Computed values

amorphous InGaZnO₄ quenched at 3 K/ps, H atom (neighbours In at 1.77 Å (which has 4 O), In at 2.44 Å (5 O); nearest O at 2.47 and 2.50 Å) at an O vacancy holding one H (charge -1; as H on metal; the missing O was bonded to 1 In, 1 Ga and 2 Zn; nearest metals Ga at 1.7 Å, Zn at 1.9 Å, In at 2.4 Å, Zn at 2.5 Å and Ga at 3.5 Å) by HSE06 on r2SCAN geometries (remark: such values missed their lab check, which had only other elements; a learned potential made the glass; it may ionize in a larger cell; metals trap two of the electrons, and in HSE06 such forms are almost never as stable as charge +1) → NQCC C_Q for ²H 0.058 MHz, asymmetry parameter η of the electric field gradient tensor 0.06
hydrogen-terminated diamond (111) surface with one H on each surface C, band of the bend of CH bonded to three C (mixed with the motion of the slab's own bonds; 10 modes per cell) at the reacting site before the step C-H* + MoO2Cl2 → C-MoO2Cl* + HCl, slab model with a cell area of 0.9 nm² by PBEsol (remark: not checked against measurements) → infrared band strength per cell for out-of-plane polarisation 0.0 km/mol
atomic F adsorbed on bare α-MoO₃(010), at an adsorbate coverage of 0.77 per square nanometre by RPBE-D3//r2SCAN+rVV10 (remark: not checked against measurements) → adsorption energy E_ads (negative = exothermic) -0.60 eV, adsorption energy using one-half the total energy of free F₂ as the zero 0.38 eV
aqueous transformation of the reactants HCl and Ga(OH)₂(OGaF(OH)(H₂O))(H₂O) into the products GaFCl(OH)(H₂O) and Ga(OH)₃(H₂O), non-ionized species at 1 mol·L⁻¹ in pure water, solvent not modeled explicitly by DLPNO-CCSD(T)/CBS//B3LYP-D4 plus ωB97M-V/SMD solvation (remark: checked against only a few measurements) → Gibbs free energy of reaction at 25 °C -28.9 kJ/mol
SiC (silicon carbide) [#216], Tl_Si at the (110) APB, translated along the interface relative to the ideal geometry, total charge -1 by PBEsol on r2SCAN geometries (remark: not checked against measurements; the reference site may not be converged) → segregation energy at the site closest to the fault plane (negative = bound) -0.086 eV, minimum segregation energy among sites near the fault, negative if attractive -0.304 eV
bare (0001) surface of α-Al₂O₃, C atom (bonded to H, N and C; C-N 1.35 Å, C-C 1.40 Å) of intact adsorbed pyrrole, surface concentration Γ = 0.73 nm⁻² by r2SCAN on r2SCAN+rVV10 geometries → Bader charge on C in the ground state 0.33 e, C Bader charge (core-hole state, incl. hole charge) -0.74 e, increase in the adsorbate's Bader electron population with the core hole (an overestimate of the charge transfer) 0.12
non-crystalline In–Ga–Zn oxide with [In]:[Ga]:[Zn] = 4:2:3, O atom (bonded to 1 Ga and 2 Zn; 3.79 Å from the defect) at interstitial H (charge -1; as a hydroxyl; nearest metals In at 2.3 Å, In at 2.5 Å, Zn at 2.5 Å, In at 2.6 Å and In at 2.8 Å) by r2SCAN (remark: not checked against measurements; a learned potential made the glass; metals trap two of the electrons, and in HSE06 such forms are almost never as stable as charge +1; without the cell's charged background, about 0.2 eV higher per unit of positive charge; with the core hole its sign may differ) → O 1s binding energy shift in the initial-state approximation, relative to the O mean in the pristine film -0.32 eV, defect-induced initial-state shift in the O 1s binding energy of the same atom 0.20 eV
the reaction Ni(CH3CH(CH3)NC(CH3)NC(CH3)CH3)* → Ni* + CH3CH(CH3)NC(CH3)NC(CH3)CH3* on Ni-terminated δ-Ni2Si(100) (axes b < a < c) by harmonic transition-state theory on r2SCAN+rVV10//rev-vdW-DF2 (remark: the same calculation in rev-vdW-DF2 missed its lab check on barriers) → log10 of the forward rate constant in s⁻¹ at 200 °C 8.8, log10 of the forward rate constant in s⁻¹ at 300 °C 9.4, log10 of the forward rate constant in s⁻¹ at 400 °C 9.8, log10 k_b (s⁻¹ per site, unit coverages) at 300 °C 11.3